Simulation summary

Task: estimate the hybrid DFT (HSE06) result for the lead tin zinc selenide Pb<sub>2</sub>SnZnSe<sub>4</sub> in Pm.
Answer: cell volume per atom 32.0 A^3/atom

Experiment gives Bi2S3 (phase not stated) a band gap of 1.3 eV (direct, approximate).
Q: What does sX-LDA give for Bi2S3 in P-421c?
A: The calculated energy band gap is 1.52 eV.